trigonal Ag3Li2Mg [P-3m1] by DFT-PBE → in-plane ρλ product 9.757 10⁻¹⁶ Ω m², product of resistivity and electron mean free path along the c direction 9.994 10⁻¹⁶ Ω m², enthalpy of mixing ΔH_mix from the Pm-3m end members MgAg and LiAg 1.754 meV per atom